clean NiAl(110) surface, surface Ni atom (bonded to 6 Al and 4 Ni, and to Ge of the adsorbate; 0.1 Å below the adsorbate-free surface's top heavy atom) beside reacted GeCl4 (split into Cl3Ge (on Al and Ni) and Cl (on Al and Ni)), areal coverage of 1.08 per square nanometer
functional: r²SCAN on r²SCAN+rVV10 geometries
remark: other products may be lower
Bader atomic charge q(Ni) in the electronic ground state: -1.75 e
atoms-in-molecules (AIM) charge on Ni with the core vacancy present and its charge counted: -0.96 e

clean (010) face of orthorhombic NiSi (Pnma, shortest axis b), surface Ni atom (bonded to 6 Si, and to Si of the adsorbate; 1.3 Å below the adsorbate-free surface's top heavy atom) beside reacted SiH2 (split into SiH (on Ni and Si) and H (on Ni)), areal coverage of 0.89 per square nanometer
functional: r²SCAN on r²SCAN+rVV10 geometries
remark: the thin slab distorts; the surface is metastable, as it has a lower form; other products may be lower
Bader atomic charge q(Ni) in the electronic ground state: -0.39 e
atoms-in-molecules (AIM) charge on Ni with the core vacancy present and its charge counted: -0.01 e

W in Im-3m, vacancy-assisted nickel migration, on the W sublattice, in a pair with one W vacancy
functional: DFT (r2SCAN)
Bader charge on Ni in the most stable configuration: -0.33 e
μ(Ni) in the lowest-energy state: 0.0 μ_B
defect-induced volume change upon relaxation, lowest-energy state: -9.2 Å^3
d_min(Ni-W) in the lowest-energy configuration: 2.72 Å

one Ni atom on suspended graphene with a tetravacancy of one C and its three nearest neighbours, mono-H-terminated at all 6 rim atoms, adsorbed state, relaxed
functional: r²SCAN+rVV10
net Bader charge of Ni: 0.43 e
site-projected moment of Ni (Hirshfeld scheme): 0.00 μ_B
total spin moment of the cell: 0 μ_B
shortest Ni–C distance d_min: 1.86 Å

TiC in Fm-3m, Ni on C's site
functional: DFT (r2SCAN)
Ni Bader charge: -0.89 e
Ni magnetic moment: 0.0 μ_B
relaxation volume: 8.7 Å^3
closest Ni-Ti contact: 2.32 Å

one nickel atom on free-standing monolayer 1H-MoS2 with a vacancy of one molybdenum and all its six sulfur neighbours, adsorbed state, relaxed
functional: r²SCAN+rVV10
net Bader charge of Ni: -0.02 e
site-projected moment of Ni (Hirshfeld scheme): 1.49 μ_B
total spin moment of the cell: 6 μ_B
shortest Ni–Mo distance d_min: 2.99 Å

Ni atom inserted into amorphous Al2O3, in the -1 charge state, mean over the most stable site of each cell
functional: DFT (r2SCAN)
remark: a learned potential made the glass
net Bader charge of Ni: -0.59 e
total spin moment of the cell: 1 μ_B

WC in P-6m2, vacancy-assisted nickel migration, on the C sublattice, in a pair with one C vacancy
functional: DFT (r2SCAN)
Bader charge on Ni in the most stable configuration: -0.89 e
μ(Ni) in the lowest-energy state: 0.0 μ_B
defect-induced volume change upon relaxation, lowest-energy state: 8.4 Å^3
d_min(Ni-C) in the lowest-energy configuration: 2.03 Å
d_min(Ni-W) in the lowest-energy configuration: 2.22 Å

isolated Ni atom on suspended single-layer h-BN containing a V_B, strained 2% biaxially in tension, adsorbed state, relaxed
functional: r²SCAN+rVV10
net Bader charge of Ni: 1.05 e
site-projected moment of Ni (Hirshfeld scheme): 0.77 μ_B
total spin moment of the cell: 1 μ_B
shortest Ni–N distance d_min: 1.76 Å

ZrN in Fm-3m, Ni migration by the interstitial mechanism
functional: DFT (r2SCAN)
Q_B(Ni, TS) from Bader charge analysis: -0.09 e
transition-state nickel magnetic moment: 0.0 μ_B
relaxation volume at the saddle point: 16.7 Å^3
d_min(Ni-N) at the TS: 1.83 Å
d_min(Ni-Zr) at the TS: 2.14 Å

Nb2N in P-31m, interstitial nickel diffusion
functional: DFT (r2SCAN)
Bader charge on Ni in the most stable configuration: -1.00 e
μ(Ni) in the lowest-energy state: 0.0 μ_B
defect-induced volume change upon relaxation, lowest-energy state: 10.1 Å^3
d_min(Ni-Nb) in the lowest-energy configuration: 2.33 Å
d_min(Ni-N) in the lowest-energy configuration: 2.58 Å

single Ni atom on freestanding monolayer 1H-MoSe2 with an O_Se substitutional defect in the upper face, adsorption site on approach from below
functional: r²SCAN+rVV10
net Bader charge of Ni: 0.25 e
site-projected moment of Ni (Hirshfeld scheme): 0.00 μ_B
total spin moment of the cell: 0 μ_B
shortest Ni–Se distance d_min: 2.21 Å
shortest Ni–Mo distance d_min: 2.58 Å

CoSi2 in Fm-3m, nickel incorporated on the cobalt sublattice
functional: DFT (r2SCAN)
Ni Bader charge: -1.14 e
Ni magnetic moment: 0.0 μ_B
relaxation volume: 0.7 Å^3
closest Ni-Si contact: 2.33 Å

RhAl in Pm-3m, Ni on Rh's site at the antiphase boundary on (110), with a shift of 1/2[1-11], after sliding sideways from the ideal structure
functional: DFT (r2SCAN)
net atomic charge of Ni from Bader analysis, site nearest the fault plane: -1.21 e
d_min(Ni–X) at the site nearest the fault plane, X = any neighboring atom: 2.505 Å
Bader charge on Ni in the bulk-like region far from the fault: -1.24 e
nearest-neighbor distance of Ni far from the fault: 2.55 Å
relaxation volume at a bulk-like site far from the fault plane: -2.2 Å^3

Re in P63/mmc, Ni migration by the vacancy mechanism, on Re's site, paired with a vacancy of Re
functional: DFT (r2SCAN)
Bader charge on Ni in the most stable configuration: -0.19 e
μ(Ni) in the lowest-energy state: 0.0 μ_B
defect-induced volume change upon relaxation, lowest-energy state: -8.6 Å^3
d_min(Ni-Re) in the lowest-energy configuration: 2.69 Å

HfN in Fm-3m, interstitial nickel diffusion
functional: DFT (r2SCAN)
Q_B(Ni, TS) from Bader charge analysis: -0.07 e
transition-state nickel magnetic moment: 0.0 μ_B
relaxation volume at the saddle point: 17.1 Å^3
d_min(Ni-N) at the TS: 1.84 Å
d_min(Ni-Hf) at the TS: 2.15 Å